Sc4PdGa3 (Pmm2), Ta substituting for Sc (next to 7 Ga), 1 in 16 by r2SCAN => cell length a 3.504 Å, cell parameter along the b axis 4.171 Å, lattice constant c 10.42 Å, average nearest-neighbor distance at the 7-coordinate dopant site 2.784 Å, volumetric strain based on volume per atom -1.425 %
ordered CdTe$_{0.5}$Se$_{0.5}$ (Pmc2$_1$) by HSE06 => cell length a 4.495 Å, cell parameter along the b axis 7.770 Å, lattice constant c 7.347 Å, ρ 5.583 g/cc, average distance from each atom to its closest neighbor 2.711 Å, average distance from Te to its 4 nearest neighbors 2.828 Å
Sc5Ti3N8 (R-3m), In substituting for Sc (site 1 of 3), 10% In by r2SCAN => cell length a 6.218 Å, lattice constant c 15.25 Å, average nearest-neighbor distance at the 6-coordinate dopant site 2.237 Å, volumetric strain based on volume per atom 0.966 %
PdAuAg$_6$ (P$\bar{6}$m2) by r2SCAN => cell length a 5.760 Å, lattice constant c 4.727 Å
Hf$_3$Ti$_2$VN$_6$ (P3m1) by r2SCAN => cell length a 3.096 Å, lattice constant c 15.07 Å
BiSb$_3$Se$_6$ (P2$_1$/m) by r2SCAN => cell length a 11.94 Å, cell parameter along the b axis 4.059 Å, lattice constant c 12.68 Å
Sr$_3$CaHf$_4$O$_{12}$ (Pm), Zr$_\text{Hf}$ (site 1 of 2), 1 in 8 by HSE06 => cell length a 5.717 Å, cell parameter along the b axis 8.126 Å, lattice constant c 5.789 Å, average nearest-neighbor distance at the 6-coordinate dopant site 2.093 Å, volumetric strain based on volume per atom 0.125 %
palmierite-type Ba$_3$V$_2$O$_8$, Cr$_\text{V}$, 1 in 4 by r2SCAN => cell length a 5.780 Å, lattice constant c 21.37 Å, average nearest-neighbor distance at the 4-coordinate dopant site 1.712 Å, volumetric strain based on volume per atom -0.301 %
Bi4As2Se3 (P-3m1), Si substituting for As, 1 in 8 by r2SCAN+D3(BJ) => cell length a 4.148 Å, lattice constant c 16.61 Å, average nearest-neighbor distance at the 6-coordinate dopant site 2.914 Å, volumetric strain based on volume per atom -1.411 %
La$_2$Pd$_4$AuSb$_3$ (C222), Cu$_\text{Pd}$ (site 2 of 3), 1 in 12 by PBEsol => cell length a 6.339 Å, cell parameter along the b axis 6.420 Å, lattice constant c 10.60 Å, average nearest-neighbor distance at the 4-coordinate dopant site 2.620 Å, volumetric strain based on volume per atom -0.610 %
Sc2PdCu2, (110) film, about 12 Å thick (on the ordered crystal's own axes) by PBEsol => cell length a 4.636 Å, cell parameter along the b axis 14.62 Å, average distance from each atom to its closest neighbor 2.616 Å, vertical height h between the lowest and highest atoms 9.443 Å
ZrSiC$_2$ (P3m1), Ta$_\text{Zr}$ (site 4 of 4), 8.33% Ta by PBEsol => cell length a 3.297 Å, lattice constant c 22.24 Å, average nearest-neighbor distance at the 4-coordinate dopant site 2.043 Å, volumetric strain based on volume per atom -0.603 %
SmAuBi$_2$ (P4/nmm) by PBEsol => cell length a 4.646 Å, lattice constant c 9.661 Å, ρ 12.19 g/cc, average distance from each atom to its closest neighbor 3.107 Å, minimum nearest-neighbour distance 2.958 Å
Al$_2$NP (P$\bar{4}$m2) by r2SCAN => cell length a 3.481 Å, lattice constant c 4.886 Å
TiS$_3$ (P2$_1$/m), Mo$_\text{Ti}$, 1 in 8 by r2SCAN+D3(BJ) => cell length a 4.963 Å, cell parameter along the b axis 3.366 Å, lattice constant c 8.849 Å, average nearest-neighbor distance at the 8-coordinate dopant site 2.503 Å, volumetric strain based on volume per atom -0.419 %
Tl4SiS4 (Cc), Cd substituting for Tl (site 1 of 4), 6.25% Cd by r2SCAN => cell length a 13.04 Å, cell parameter along the b axis 11.19 Å, lattice constant c 7.576 Å, average nearest-neighbor distance at the 9-coordinate dopant site 3.281 Å, volumetric strain based on volume per atom -0.698 %
ordered Zr$_{0.5}$Ti$_{0.5}$Se$_2$ (P2/m), Gd$_\text{Ti}$, 1 in 4 by rVV10 => cell length a 6.065 Å, cell parameter along the b axis 3.789 Å, lattice constant c 6.556 Å, average nearest-neighbor distance at the 6-coordinate dopant site 2.857 Å, volumetric strain based on volume per atom 3.555 %
Rh$_3$BSn (I4/mcm) by r2SCAN => cell length a 5.731 Å, lattice constant c 8.478 Å
GaAl$_4$PAs$_4$ (Cm), Te$_\text{As}$ (site 4 of 4), 1 in 16 by r2SCAN => cell length a 20.77 Å, cell parameter along the b axis 4.010 Å, lattice constant c 5.643 Å, average nearest-neighbor distance at the 4-coordinate dopant site 2.690 Å, volumetric strain based on volume per atom 1.099 %
GaAl4NAs4 (Cm), Te substituting for As (site 1 of 4), 1 in 20 by r2SCAN => cell length a 12.76 Å, cell parameter along the b axis 3.845 Å, lattice constant c 9.422 Å, average nearest-neighbor distance at the 4-coordinate dopant site 2.668 Å, volumetric strain based on volume per atom 1.091 %
NiTa$_2$Se$_6$, P$_\text{Se}$ (site 2 of 3) in a sheet, 1 in 18 by r2SCAN => cell length a 3.388 Å, cell parameter along the b axis 18.53 Å, vertical height h between the lowest and highest atoms 3.893 Å, average nearest-neighbor distance at the 3-coordinate dopant site 2.423 Å, relative change in area per atom -0.756 %
ZrWGe (Pnma) by r2SCAN => cell length a 7.027 Å, cell parameter along the b axis 3.581 Å, lattice constant c 8.325 Å, ρ 11.02 g/cc, average distance from each atom to its closest neighbor 2.646 Å, minimum nearest-neighbour distance 2.591 Å
LaRh6Ge3As (P-6m2), Zn substituting for Ge, 1 in 9 by r2SCAN => cell length a 7.151 Å, lattice constant c 3.906 Å, average nearest-neighbor distance at the 6-coordinate dopant site 2.587 Å, volumetric strain based on volume per atom -0.071 %
Sc$_3$ZrPd$_{12}$ (P4/mmm) by r2SCAN => cell length a 3.981 Å, lattice constant c 15.91 Å
corundum-type In$_2$O$_3$, Li$_\text{In}$, 1 in 12 by r2SCAN => cell length a 5.487 Å, lattice constant c 14.60 Å, average nearest-neighbor distance at the 6-coordinate dopant site 2.221 Å, volumetric strain based on volume per atom -0.540 %
Cr$_2$Rh (Fd$\bar{3}$m), Mn$_\text{Cr}$, 1 in 16 by r2SCAN => cell length a 6.620 Å, average nearest-neighbor distance at the 6-coordinate dopant site 2.332 Å, volumetric strain based on volume per atom -0.290 %
TiV$_2$Ir (F$\bar{4}$3m) by r2SCAN => cell length a 6.058 Å, ρ 10.22 g/cc, average distance from each atom to its closest neighbor 2.623 Å, minimum nearest-neighbour distance 2.623 Å
In$_4$Al$_3$As$_2$Sb$_5$ (Cm), Zn$_\text{Al}$ (next to 4 Sb), 1 in 9 by r2SCAN => cell length a 7.638 Å, cell parameter along the b axis 4.411 Å, lattice constant c 25.54 Å, average nearest-neighbor distance at the 4-coordinate dopant site 2.648 Å, volumetric strain based on volume per atom -0.547 %
Hf$_4$CuZn (P4/mcc) by r2SCAN => cell length a 6.799 Å, lattice constant c 4.880 Å
Li$_4$PtO$_4$ (I4/m) by r2SCAN => cell length a 6.827 Å, lattice constant c 3.802 Å, ρ 5.375 g/cc, average distance from each atom to its closest neighbor 1.938 Å, average distance from Li to its 4 nearest neighbors 1.972 Å
Hf$_3$AuCu$_2$Zn$_3$ (P31m) by r2SCAN => cell length a 6.953 Å
L1₁-ordered PtCu, Sn$_\text{Pt}$, 12.5% Sn by r2SCAN => cell length a 2.735 Å, lattice constant c 12.89 Å, average nearest-neighbor distance at the 12-coordinate dopant site 2.720 Å, volumetric strain based on volume per atom 2.244 %